First-principles data

Calculations on a pair made of a F dopant on an O site and a F dopant on an O site in low quartz (silica) (charge +1, spin 1/2, about C1 symmetry, nucleus: O with 2 Si at 1.58 to 1.64 Å, 3.38 Å from the atom with the most spin) with PBEsol on HSE06 geometries (remark: this charge is never the stable one) yield an isotropic ¹⁷O hyperfine coupling a of -59.3 MHz, an axial ¹⁷O hyperfine coupling b (A∥ = a + 2b) of -5.46 MHz, a quadrupole coupling eQVzz/h of ¹⁷O of -5.78 MHz and a net spin on the atom (in its Voronoi cell) of 0.045 electrons.
With DD-PBE0 on HSE06 geometries, we obtain for interstitial Hf in monoclinic hafnium oxide (charge +1, spin 1/2, about C1 symmetry, nucleus: O with 4 Hf at 2.11 to 2.23 Å, 2.14 Å from the atom with the most spin) an isotropic ¹⁷O hyperfine coupling a of -0.08 MHz, an axial ¹⁷O hyperfine coupling b (A∥ = a + 2b) of -4.35 MHz, a quadrupole coupling eQVzz/h of ¹⁷O of 1.25 MHz and a net spin on the atom (in its Voronoi cell) of 0.052 electrons.